K$_{4}$AsP$_{3}$H$_{4}$ (space group P1); DFT (r2SCAN) (remark: doubtful: it includes the strain energy of another functional's geometry); ΔH$_{f}$ -0.38 eV per atom
SrAg2S2 (space group P-3m1); hybrid DFT (HSE06); conduction-band effective mass 0.21 mₑ
TaFeMn$_{2}$O$_{6}$ (space group R3), substitutional silver impurity at the manganese site (site 1 of 2), 1 in 8; DFT (r2SCAN); unit-cell parameter a 5.229 Å; lattice parameter c 14.04 Å; average of the 6 shortest interatomic distances from the doping site 2.419 Å; volume change per atom 0.471 %
Ga$_{2}$InTi$_{5}$ (space group I4/mcm), neutral titanium-on-gallium antisite defect, 32-atom cell; optPBE-vdW; density of states N(E) averaged over approximately E$_{F}$ ± 0.4 eV 1.254 states/eV per atom
Cu$_{2}$PS$_{4}$ (space group I$\bar{4}$2m), (100) facet, 13.3 Å film; DFT (PBEsol); γ$_{surf}$ 0.36 J/m^2
CrMo$_{4}$Ta$_{3}$ (space group P4/mmm), (110) facet, 8.9 Å film; HSEsol; vacuum work function 4.76 eV
Ag$_{3}$Sc$_{3}$Mg$_{2}$ (space group P$\bar{1}$), neutral magnesium-on-silver antisite defect (8-fold site), 32-atom cell; WC; density of states N(E) averaged over approximately E$_{F}$ ± 0.4 eV 0.893 states/eV per atom
SrKSb (space group P6$_{3}$/mmc), (11$\bar{2}$0) facet, 11.5 Å film; rev-vdW-DF2; valence band maximum below the vacuum level 2.99 eV
NbZr$_{2}$HfTe$_{8}$ (space group P$\bar{1}$); HSE06+D3(BJ); density of states N(E) averaged over approximately E$_{F}$ ± 0.4 eV 0.343 states/eV per atom
V$_{2}$Bi$_{4}$O$_{11}$ (space group P$\bar{1}$), substitutional zirconium impurity at the bismuth site (site 2 of 2), 1 in 8; DFT (r2SCAN); computed gap between the highest occupied and lowest unoccupied levels 0.379 eV
Ga$_{5}$BN$_{6}$ (space group P$\bar{6}$2m); hybrid DFT (HSE06); harmonic average of the effective mass of holes over crystal directions 1.728 mₑ
YLa$_{3}$O$_{6}$ (space group R$\bar{3}$); DFT (PBEsol); computed largest spacing between adjacent energy levels near the Fermi level 3.774 eV; computed gap between the highest occupied and lowest unoccupied levels 3.774 eV